Computed values

DFT (PBE) run on GeYSbS4 (space group I-4m2) finished: formation energy = -0.83 eV/atom
DFT (PBEsol) run on yttrium orthoscandate (space group I4/mcm) (remark: doubtful: it includes the strain energy of another functional's geometry) finished: formation energy = -3.58 eV/atom
optB86b-vdW run on ScPb2TaO6 (space group P4/mmm) (remark: doubtful: it includes the strain energy of another functional's geometry) finished: formation energy = -2.58 eV/atom
PBE+U run on Gd6Ti2B5 (space group R-3m) finished: formation energy = 0.14 eV/atom
DFT (PBEsol) run on SrCaVO4 (space group I4mm) (remark: doubtful: it includes the strain energy of another functional's geometry) finished: formation energy = -2.89 eV/atom
DFT (PBEsol) run on BaAl2SnO6 (space group P4/mmm) finished: formation energy = -2.37 eV/atom
SevenNet-0 (machine-learned potential) run on rock-salt GeC (space group Fm-3m) finished: formation energy = 1.20 eV/atom
DFT (PBE) run on Ir3Ni3GeSi2 (space group P-6) finished: formation energy = -0.41 eV/atom